Calculated properties

Formula; Case; Method; Remark; Result
unsupported (100) nanosheet comprising 8 cationic layers of t-ZrO2 (P42/nmc); indexed on a 3.6 × 3.6 × 5.2 Å cell, at -3% biaxial strain, bare; one-shot HSE06 on r2SCAN+rVV10 orbitals and geometries; "not checked against measurements; the film left that phase as it relaxed, and what it became depends on the search"; "surface excess energy per unit area, averaged over both sides and referenced to the equally strained crystal 1.120 J/m^2; energy relative to the unstrained bulk monoclinic (P21/c) phase 460.0 meV per cation"
unsupported 6-cation-layer (111) slab cleaved from ferroelectric o-Hf0.5Zr0.5O2 (Pca21); polar axis c, Hf and Zr in alternate planes, bare; r2SCAN+rVV10; "not checked against measurements; includes the effect of the field from its faces' net charge"; "surface excess energy per unit area relative to the parent crystal, averaged over both sides 1.694 J/m^2; E_rel (reference: bulk monoclinic P21/c) 438.6 meV per cation"